Computed values

Q: What does DFT-HSE06 give for O vacancy with 2 added F atoms near the amorphous SiO2/amorphous InGaZnO4 interface (distance from interface 2 into the amorphous InGaZnO4: 0.7 Å) (remark: one site in one model; a lower structure may be missing; not checked against measurements)?
A: The E_bind(2 F) referenced to free atoms, positive for binding, at EF = EV of a-InGaZnO4 is 3.95 eV, the EB (positive = exothermic binding) from 2 atomic F, midgap EF in a-InGaZnO4 is 6.57 eV and the binding energy against dissociation into 2 free F atoms (positive = bound), at EF = EC of amorphous InGaZnO4 is 9.20 eV.